First-principles data

Rh (Fm-3m), (111) cleavage through a layer of substitutional Au on Rh sites, Au areal density 4.0 nm⁻², i.e. 1 per 4 in-plane primitive cells, uncharged cell, interlayer spacing 2.19 Å at the cut by RPBE on rescaled r2SCAN geometries (remark: not checked against measurements; may be of another magnetic state) -> change in unrelaxed cleavage energy per Au atom with respect to the pristine crystal -0.89 eV, critical stress σc for rigid cleavage, estimated at the r²SCAN peak-stress opening 25.7 GPa, estimated change in peak cohesive stress (σ_max − σ_max,pure)/σ_max,pure at the r2SCAN peak-traction opening -13.8 %